{"formula": "niobium boride (Nb2B3)", "sg": "Cmcm", "case": "(001)-oriented single crystal, current in the (001) plane at 90° to [100], completely diffuse boundary scattering at the surfaces", "xc": "r2SCAN + a Boltzmann size-effect model", "remark": "not checked against measurements; its bulk resistivity comes from a calculation that missed its lab check", "resistivity of a 5 nm wide square wire at 295 K [μΩ·cm]": 46.7, "resistivity of a 10 nm wide square wire at 295 K [μΩ·cm]": 31.4, "resistivity of a 20 nm wide square wire at 295 K [μΩ·cm]": 23.7}
{"formula": "non-crystalline Si3N4 with 4.3 surface NH2 and 4.3 surface NH per square nanometer", "case": "pinacolborane adsorbed, 1.16 nm² periodic slab model", "xc": "ωB97M-V//r2SCAN+rVV10", "remark": "not checked against measurements; one patch of a glass that a learned potential made; the slab has a lower form", "molecular ΔE_ads (negative for binding) [eV]": -0.99}
{"formula": "a Ga vacancy with added 3 H near the interface of amorphous Al2O3 on amorphous InGa3Zn2O8", "case": "2.2 Å into the amorphous InGa3Zn2O8 from interface 1", "xc": "HSE", "remark": "one site in one model; includes a wider rearrangement of the stack; this method missed its lab check", "E(+3/+2) − EV, with EV of amorphous InGa3Zn2O8 [eV]": 1.07, "E(+2/0) − EV, with EV of amorphous InGa3Zn2O8 [eV]": 1.19}
{"formula": "amorphous In-Ga-Zn oxide (In:Ga:Zn = 3:2:1)", "case": "O atom (bonded to 3 In and 1 Zn; 3.59 Å from the defect) at interstitial H (charge +1; as a hydroxyl; nearest metals Zn at 2.4 Å, Ga at 2.5 Å, In at 2.6 Å, In at 2.9 Å and Ga at 3.0 Å)", "xc": "r²SCAN", "remark": "such values missed their lab check; a learned potential made the glass", "C_Q(¹⁷O) [MHz]": 3.39, "EFG tensor asymmetry": 0.26}
{"formula": "gas-phase dissociative electron attachment e⁻ + InMe2(dmp) → InMe(dmp)⁻ + CH3", "case": "dmp: 3-dimethylaminopropyl", "xc": "B2GP-PLYP-D3(BJ)//ωB97X-D3(BJ)", "remark": "not checked against measurements", "thermochemical reaction threshold ΔE(0 K) [eV]": 1.93}
{"formula": "atomic C adsorbed on Si-terminated CoSi2(111) precovered with 16.1 Si per nm²", "case": "periodic surface cell of 1.12 square nanometres", "xc": "rev-vdW-DF2", "remark": "the surface itself rearranges", "nearest-neighbour C_ads–Si_surf distance [Å]": 1.88}
{"formula": "tantalum disilicide", "sg": "P6222", "case": "Au substituting for Si, rich conditions defined by equilibrium with the elemental solids or by vacancy formation energies falling to zero, other intermetallic or compound phases disregarded", "xc": "PBEsol on r2SCAN geometries", "remark": "not checked against measurements", "dissolution energy of Au from bulk Au (Ta-rich) [eV]": 0.63, "dissolution energy of Au from bulk Au (Si-rich) [eV]": 1.50}
{"formula": "gaseous MoCp(CO)(NO)", "case": "name: carbonyl(cyclopentadienyl)(nitrosyl)molybdenum", "xc": "ωB97X-D3(BJ)", "zero point energy (ZPE) [eV]": 2.776}
{"formula": "CHCHCHCHCHCHCHC adsorbate on the aluminum-terminated (001) face of θ-CuAl2", "xc": "optB88-vdW//rev-vdW-DF2", "remark": "the same calculation in rev-vdW-DF2 missed its lab check", "E_form using CH4 gas and H2 gas as references [eV]": 8.16}
{"formula": "gas-phase reaction Zr(MeCp)2Me(OMe) + H2O → Zr(MeCp)2(OH)(OMe) + CH4", "xc": "r2SCAN-D4//PBE0-D3(BJ)", "remark": "not checked against measurements; the barrier from the reactants' complex may be much higher", "ΔH^‡ at 298 K for one step, referenced to isolated reactants [kJ/mol]": 27.0}
{"formula": "InGaZnO4 quenched into the amorphous state at 3 K ps⁻¹", "case": "O atom (bonded to 2 In and 2 Zn; 3.93 Å from the defect) at interstitial H (charge -1; as a hydroxyl; nearest metals Ga at 2.4 Å, In at 2.5 Å, In at 2.8 Å, In at 3.2 Å and Zn at 3.3 Å)", "xc": "LAK on r2SCAN geometries", "remark": "such values missed their lab check; a learned potential made the glass; it may ionize in a larger cell; metals trap two of the electrons, and in HSE06 such forms are almost never as stable as charge +1; includes a lasting rearrangement of the glass", "C_Q(¹⁷O) [MHz]": 1.89}
{"formula": "Hf(NEt2)4 adsorbed on bare β-Mo2N(001)", "case": "intact molecule, surface coverage 0.69 nm^-2", "xc": "vdW-DF2", "remark": "the surface is metastable, as it has a lower form", "shortest interfacial Hf-N bond, adsorbate Hf to substrate N [Å]": 2.31}
{"formula": "ionizing electron–Se(SiH3)2 collision producing Se(SiH3) + SiH3⁺ + 2e in the gas phase", "xc": "PBE0-D3(BJ)//ωB97X-D3(BJ)", "remark": "not checked against measurements", "thermochemical reaction threshold ΔE(0 K) [eV]": 11.44}
{"formula": "bare monoclinic HfO2(001)", "case": "ordered monolayer of the phosphonic acid C10H6F17O3P (R-PO(OH)2 → RPO3H* + H*, R = 1H,1H,2H,2H-perfluorodecyl, H* on a surface anion)", "xc": "r2SCAN+rVV10 on rev-vdW-DF2 geometries", "remark": "this kind of calculation missed its lab check; at one density or more, includes a rearrangement of the surface; at one density or more, protons moved, so the layer isn't quite the equation's product; at one density or more, the reference surface relaxed to a lower form", "grafting density σ with minimum energy per molecule (σ = 1.9, 2.53 or 3.79) [molecules/nm²]": 1.90}
{"formula": "MoCl3", "sg": "C2/c", "xc": "RPBE//rev-vdW-DF2", "remark": "open d shells are described poorly without a U; only collinear orders in a small cell were searched", "net magnetic moment per f.u. [μ_B]": 0.00, "maximum on-site magnetic moment [μ_B]": 1.36}
{"formula": "aqueous [TeOF5(OH)]²⁻", "case": "pentagonal bipyramidal, singlet", "xc": "ωB97M-V/SMD//B3LYP-D4 with no outer waters", "WBI_min(Te–F)": 0.38, "max Wiberg BO for Te–F bonds": 0.39, "Te–O(oxo) Wiberg bond order": 1.00, "WBI(Te–OH)": 0.65}